Simulation summary

According to HSE06, a silicon vacancy defect next to fluorine at the carbon position in 4H-SiC (in its lowest form at each charge) (remark: not checked against measurements) has a change in formation energy at a hydrostatic volume change of -1.5% (charge -1, Fermi level at the valence band top) of 85 meV, a change in formation energy at a hydrostatic volume change of +1.5% (charge -1, Fermi level at the valence band top) of -103 meV, a change in formation energy at -2% biaxial strain in the (001) plane (charge -1, Fermi level at the valence band top) of 25 meV, a change in formation energy at -1% strain under uniaxial stress along [100] in the most favourable orientation (charge -1, Fermi level at the valence band top) of -45 meV and a change in formation energy at +1% strain under uniaxial stress along [100] in the most favourable orientation (charge -1, Fermi level at the valence band top) of -88 meV. According to HSE06, a substitutional nitrogen atom next to a substitutional arsenic atom in Si (in its lowest form at each charge) has a change in formation energy at a hydrostatic volume change of -1.5% (charge 0) of -179 meV, a change in formation energy at a hydrostatic volume change of +1.5% (charge 0) of 169 meV, a change in formation energy at -2% biaxial strain in the (001) plane in the most favourable orientation (charge 0) of -332 meV, a change in formation energy at +2% biaxial strain in the (001) plane in the most favourable orientation (charge 0) of 256 meV, a change in formation energy at -1% strain under uniaxial stress along [110] in the most favourable orientation (charge 0) of -154 meV and a change in formation energy at +1% strain under uniaxial stress along [110] in the most favourable orientation (charge 0) of -21 meV. According to HSE06, P on N's site next to a vacancy of Ga in wurtzite GaN (P63mc) (in its lowest form at each charge) (remark: not checked against measurements) has a change in formation energy at a hydrostatic volume change of -1.5% (charge -3, Fermi level at the valence band top) of 225 meV, a change in formation energy at a hydrostatic volume change of +1.5% (charge -3, Fermi level at the valence band top) of -238 meV, a change in formation energy at -2% biaxial strain in the (001) plane (charge -3, Fermi level at the valence band top) of 187 meV, a change in formation energy at +2% biaxial strain in the (001) plane (charge -3, Fermi level at the valence band top) of -777 meV, a change in formation energy at -1% strain under uniaxial stress along [100] in the most favourable orientation (charge -3, Fermi level at the valence band top) of -80 meV and a change in formation energy at +1% strain under uniaxial stress along [100] in the most favourable orientation (charge -3, Fermi level at the valence band top) of -181 meV. At the HSE06 level, a nitrogen vacancy defect next to oxygen at the nitrogen position in AlN (in its lowest form at each charge) (remark: the pair may not be bound; not checked against measurements) shows a change in formation energy at a hydrostatic volume change of -1.5% (charge +2, Fermi level at the valence band top) of -19 meV, a change in formation energy at a hydrostatic volume change of +1.5% (charge +2, Fermi level at the valence band top) of 9 meV, a change in formation energy at -2% biaxial strain in the (001) plane (charge +2, Fermi level at the valence band top) of -385 meV, a change in formation energy at +2% biaxial strain in the (001) plane (charge +2, Fermi level at the valence band top) of 306 meV, a change in formation energy at -1% strain under uniaxial stress along [100] in the most favourable orientation (charge +2, Fermi level at the valence band top) of -83 meV and a change in formation energy at +1% strain under uniaxial stress along [100] in the most favourable orientation (charge +2, Fermi level at the valence band top) of 57 meV.